## SiI4 on the Si-terminated PtSi(011) surface (axes b < a < c)
RPBE//rev-vdW-DF2 results
remark: the same calculation in rev-vdW-DF2 missed its lab check; a pose with a barely broken bond is lower; some starts fell apart, so it may be short-lived
energy of adsorption (negative = exothermic): 0.30 eV
E_form (ref. HI(g), SiH4(g), H2(g)): -2.02 eV